First-principles data

Calculations on AuAg2Br3 in P-3m1, #164 with PBEsol yield an a-axis length of 4.029 Å, a c-axis length of 9.719 Å, a calculated density of 7.929 g cm⁻³ and a nearest-neighbor distance averaged over all atoms of 2.832 Å.
With PBE, we obtain for zinc-blende AlAs in F-43m (+2% biaxial strain in the (111) plane) a total energy per atom referenced to zero strain of 8.520 meV/atom and an average in-plane stress (tensile positive) of 2.826 GPa.
With PBE, we obtain for YScSi2O7 in C2, #5 a calculated minimum direct energy gap of 4.851 eV.
Calculations on tungsten disulphide (WS2) in P6_3/mmc, #194 (-3% (0001) biaxial strain) with GFN1-xTB (tight binding) yield a total energy per atom referenced to zero strain of 24.48 meV/atom and an average in-plane stress (tensile positive) of -8.032 GPa.
Calculations on delta-titanium dihydride in Fm-3m, #225 with PW91 yield a mean Fermi speed of 1.907 10⁵ m/s.
Calculations on ordered In0.25Ga0.625Al0.125P in P3m1, #156 with PBEsol yield a m_e* of 0.17 m0.
With PET-OMAD-S (machine-learned potential), we obtain for osmium trioxide (OsO3) in Pm-3m, #221 a bulk modulus K of 228 GPa.
With PBE, we obtain for MnW in Cmmm, #65 ([100], [001] shear strain component = +1.12%) a magnetic moment of 0.7 Bohr magnetons per atom.